Calculated properties

Crystal; Case; Functional; Remark; Bader charge on the reacting Pt atom in the transition state [e]; Bader charge on the reacting Mo atom in the transition state [e]; Bader charge on the reacting Cl atom in the transition state [e]
uncovered Pt(111) surface; reaction MoCl5 → MoCl4* + Cl* (dissociative adsorption), 1.07 nm² slab cell; r2SCAN+rVV10; its electronic state is in doubt; -0.22; 1.71; -0.39